Calculated properties

* 5-layer stack of BN in Ab Ca Ab Ba Ac stacking, sites lettered from the bottom, anions in capitals: rev-vdW-DF2 with spin-orbit coupling (remark: not checked against measurements) calculated bandgap energy 4.16 eV
* Gd-substituted polar orthorhombic ZrO<sub>2</sub> with Gd on 6.25% of cation sites and 1.56% of the O sites vacant to compensate it, (001) film at +2% biaxial strain, one quasi-random Zr30Gd2O63 cell: r²SCAN+rVV10 (remark: not checked against measurements; 4f levels left out) calculated bandgap energy (counting any defect levels) 3.88 eV
* a 5-layer stack of WS2 in AbA BcB CbC AcA CbC stacking, sites lettered from the bottom, anions in capitals: optB86b-vdW (remark: not checked against measurements) calculated bandgap energy 1.11 eV
* antipolar Pbca-ZrO<sub>2</sub> with 6.25% of the host cations replaced by iron and 1.56% of the oxygen sites left vacant to compensate, stress-free, one quasi-random Zr30Fe2O63 cell: HSE06 on r²SCAN+rVV10 geometries (remark: not checked against measurements) calculated bandgap energy (counting any defect levels) 3.77 eV
* wurtzite-type Al<sub>0.75</sub>Sc<sub>0.25</sub>N with boron substituted on 8.33% of the cation sites, (0001) film at +2% biaxial strain, one quasi-random Al32Sc12B4N48 cell: r2SCAN (remark: the same calculation in HSE06 missed its lab check) calculated bandgap energy (counting any defect levels) 2.37 eV
* monoclinic (P21/c) HfO2 with uncompensated vacancies on 3.12% of the O sites, clamped to the polar phase's (111) plane at 0% biaxial strain, in its own lowest orientation, Hf32O62 cell: LDA (remark: not checked against measurements; the monoclinic phase is strongly distorted) calculated bandgap energy (counting any defect levels) 1.11 eV
* bilayer ZrSe<sub>2</sub> (antiparallel, AbC AcB stacking), at -2% biaxial strain, sites lettered from the bottom, anions in capitals: HSE06 on r²SCAN+rVV10 geometries (remark: not checked against measurements) calculated bandgap energy 0.83 eV
* Er-doped monoclinic HfO<sub>2</sub> (P21/c) with Er on 6.25% of cation sites and charge-compensating vacancies on 1.56% of O sites, clamped to the polar phase's (111) plane at +2% biaxial strain, in its own lowest orientation, one quasi-random Hf30Er2O63 cell: LDA (remark: not checked against measurements; 4f levels left out) calculated bandgap energy (counting any defect levels) 3.63 eV
* ZB AlN:Hf,C (8.33% of cations replaced by Hf, 8.33% of anions by C), stress-free, one quasi-random Al44Hf4C4N44 cell: HSE06 on r²SCAN+rVV10 geometries (remark: this method missed its lab check) calculated bandgap energy (counting any defect levels) 3.18 eV
* tetragonal (P42/nmc) ZrO<sub>2</sub> co-doped with Gd on 3.12% and Sc on 3.12% of the cation sites, with compensating vacancies on 1.56% of the O sites, stress-free, one quasi-random Zr30GdScO63 cell: HSE06 on r²SCAN+rVV10 geometries (remark: not checked against measurements; 4f levels left out) calculated bandgap energy (counting any defect levels) 5.60 eV
* La/F co-substituted tetragonal Hf<sub>0.5</sub>Zr<sub>0.5</sub>O<sub>2</sub> of space group P42/nmc, with La on 6.25% of cation sites and F on 3.12% of anion sites, stress-free, one quasi-random Hf15Zr15La2O62F2 cell: HSE06 (remark: not checked against measurements; the tetragonal cell is distorted, and is tetragonal only on average) calculated bandgap energy (counting any defect levels) 5.90 eV
* monoclinic (P21/c) ZrO2 with Gd on 6.25% of the cation sites, Ge on 3.12% of the cation sites and compensating vacancies on 1.56% of the O sites, stress-free, one quasi-random Zr29Gd2GeO63 cell: LDA (remark: not checked against measurements; 4f levels left out) calculated bandgap energy (counting any defect levels) 3.54 eV
* P21/c ZrO<sub>2</sub>, clamped to the polar phase's (111) plane at 0% biaxial strain, in its own lowest orientation: r²SCAN+rVV10 (remark: not checked against measurements; the monoclinic phase is strongly distorted) calculated bandgap energy 4.77 eV
* Y,Ge-codoped polar orthorhombic (Pca2_1) Hf<sub>0.5</sub>Zr<sub>0.5</sub>O<sub>2</sub> with Y on 6.25% and Ge on 3.12% of the cation sites and compensating vacancies on 1.56% of the O sites, stress-free, one quasi-random Zr15Hf14Y2GeO63 cell, uniform polarization reversal with oxygen crossing the cation planes, through Pbcm: HSE06 on r²SCAN+rVV10 geometries calculated bandgap energy (at the transition state) 5.02 eV
* chromium-doped tetragonal Hf<sub>0.5</sub>Zr<sub>0.5</sub>O<sub>2</sub> (space group P42/nmc) with Cr on 6.25% of its cation sites and compensating vacancies on 1.56% of its O sites, stress-free, one quasi-random Hf15Zr15Cr2O63 cell: HSE06 on r²SCAN+rVV10 geometries (remark: not checked against measurements; the tetragonal cell is distorted, and is tetragonal only on average) calculated bandgap energy (counting any defect levels) 4.01 eV
* monoclinic (P21/c) HfO2 with Sr on 6.25% of the cation sites and compensating vacancies on 3.12% of the O sites, with the dopants filling adjacent cation planes in turn, normal to the polar phase's b axis, stress-free, Hf30Sr2O62 cell: r²SCAN+rVV10 (remark: not checked against measurements) calculated bandgap energy (counting any defect levels) 4.64 eV
* lead-doped tetragonal HfO<sub>2</sub> (space group P42/nmc) with Pb on 9.38% of its cation sites and compensating vacancies on 4.69% of its O sites, stress-free, one quasi-random Hf29Pb3O61 cell: LDA (remark: not checked against measurements; the tetragonal cell is distorted, and is tetragonal only on average) calculated bandgap energy (counting any defect levels) 3.19 eV
* P21/c-phase ZrO<sub>2</sub> with 6.25% of cation sites Al, 6.25% of cation sites Ga and 3.12% of O sites vacant to compensate charge, stress-free, one quasi-random Zr28Al2Ga2O62 cell: HSE06 on r²SCAN+rVV10 geometries (remark: not checked against measurements) calculated bandgap energy (counting any defect levels) 5.24 eV
* polar orthorhombic (Pca21) ZrO2 with Ge on 3.12% of the cation sites and uncompensated vacancies on 1.56% of the O sites, stress-free, one quasi-random Zr31GeO63 cell: HSE06 (remark: not checked against measurements) calculated bandgap energy (counting any defect levels) 3.78 eV
* Sc-substituted polar orthorhombic ZrO<sub>2</sub> with Sc on 6.25% of cation sites and 1.56% of the O sites vacant to compensate it, clamped to the polar phase's (001) plane at +3% biaxial strain, in its own lowest orientation, one quasi-random Zr30Sc2O63 cell: HSE06 on r²SCAN+rVV10 geometries (remark: not checked against measurements) calculated bandgap energy (counting any defect levels) 5.00 eV
* Ga-doped rutile TiO<sub>2</sub> with 2 Ga replacing Ti and 1 O vacancy per 8 formula units, lowest arrangement found, (101) film clamped to the lattice of RuO2, space group P1: PBEsol (remark: not checked against measurements; for one orientation of the dopants) calculated bandgap energy 2.07 eV
* 4-layer stack of InSe in AbbA CaaC BccB CbbC stacking, sites lettered from the bottom, anions in capitals: HSE06 on r²SCAN+rVV10 geometries (remark: not checked against measurements) calculated bandgap energy 1.51 eV
* rock salt Al0.75Sc0.25N with La on 8.33% of the cation sites, stress-free, one quasi-random Al32Sc12La4N48 cell: HSE06 on r²SCAN+rVV10 geometries (remark: this method missed its lab check) calculated bandgap energy (counting any defect levels) 2.39 eV
* HfO<sub>2</sub> in the orthorhombic Pbcn structure with 3.12% Cd on the cation sublattice and 1.56% charge-compensating vacancies on the O sublattice, stress-free, one quasi-random Hf31CdO63 cell: PBEsol (remark: not checked against measurements) calculated bandgap energy (counting any defect levels) 3.22 eV
* Mg-substituted polar orthorhombic HfO<sub>2</sub> with Mg on 3.12% of cation sites and 1.56% of the O sites vacant to compensate it, (001) film at +3% biaxial strain, one quasi-random Hf31MgO63 cell, lowest unconstrained path found for polarization reversal in 32 formula units: HSE06 on r²SCAN+rVV10 geometries calculated bandgap energy (at the transition state) 5.32 eV
* ZrO<sub>2</sub> in the tetragonal P42/nmc phase with 3.12% barium and 6.25% niobium substitution on the cation sublattice, stress-free, one quasi-random Zr29Nb2BaO64 cell: HSE06 (remark: not checked against measurements; the tetragonal cell is distorted, and is tetragonal only on average) calculated bandgap energy (counting any defect levels) 4.87 eV
* Zn/Ti co-substituted wurtzite AlN with cation-site fractions of 8.33% Zn and 8.33% Ti, stress-free, one quasi-random Al40Zn4Ti4N48 cell, lowest unconstrained path found for polarization reversal in 48 formula units: HSE06 on r²SCAN+rVV10 geometries calculated bandgap energy (at the transition state) 2.95 eV
* Ca-substituted polar orthorhombic ZrO<sub>2</sub> with Ca on 3.12% of cation sites and 1.56% of the O sites vacant to compensate it, clamped to the polar phase's (111) plane at -1% biaxial strain, in its own lowest orientation, one quasi-random Zr31CaO63 cell: r2SCAN (remark: not checked against measurements) calculated bandgap energy (counting any defect levels) 3.97 eV
* perovskite SrTiO3, (001) film at -3% biaxial strain, space group I4cm: PBEsol (remark: not checked against measurements) calculated bandgap energy 2.29 eV
* GaN with dual cation substitution by Zn (25%) and Zr (25%) in the layered-hexagonal (h-BN-type) phase, layers held planar, stress-free, one quasi-random Ga24Zn12Zr12N48 cell: PBEsol (remark: the same calculation in HSE06 missed its lab check) calculated bandgap energy (counting any defect levels) 1.01 eV
* Y,Ge-codoped polar orthorhombic (Pca2_1) HfO<sub>2</sub> with Y on 12.5% and Ge on 6.25% of the cation sites and compensating vacancies on 3.12% of the O sites, stress-free, one quasi-random Hf26Y4Ge2O62 cell: HSE06 on r²SCAN+rVV10 geometries (remark: not checked against measurements) calculated bandgap energy (counting any defect levels) 5.38 eV
* monoclinic P21/c phase of HfO<sub>2</sub> with 1.56% uncompensated vacancies on the O sublattice, clamped to the polar phase's (001) plane at +2% biaxial strain, in its own lowest orientation, Hf32O63 cell: r²SCAN+rVV10 (remark: not checked against measurements) calculated bandgap energy (counting any defect levels) 2.01 eV